{"formula": "zinc indium gallium oxide ZnInGaO₄", "sg": "R3m", "case": "Ta_Ga, ordered model, charge +2", "xc": "DFT (r2SCAN)", "distance of the tantalum atom from its nominal lattice position [angstrom]": 0.00}
{"formula": "zinc-blende SiC", "case": "Ta_C, charge +3, Ta relaxed off the site, like an interstitial beside a vacancy", "xc": "DFT (r2SCAN)", "distance of the tantalum atom from its nominal lattice position [angstrom]": 1.38}
{"formula": "diamond cubic Si", "sg": "Fd-3m", "case": "Ta on Si's site, charge +1, Ta relaxed off the site", "xc": "DFT (r2SCAN)", "distance of the tantalum atom from its nominal lattice position [angstrom]": 0.81}
{"formula": "zinc-blende BN", "case": "Ta_B, neutral, 2 unpaired electrons", "xc": "DFT (r2SCAN)", "distance of the tantalum atom from its nominal lattice position [angstrom]": 0.01}
{"formula": "rutile SnO2", "sg": "P42/mnm", "case": "Ta on Sn's site, charge +1", "xc": "DFT (r2SCAN)", "distance of the tantalum atom from its nominal lattice position [angstrom]": 0.00}
{"formula": "monoclinic HfO2", "sg": "P21/c", "case": "Ta on Hf's site, charge +1", "xc": "DFT (r2SCAN)", "distance of the tantalum atom from its nominal lattice position [angstrom]": 0.02}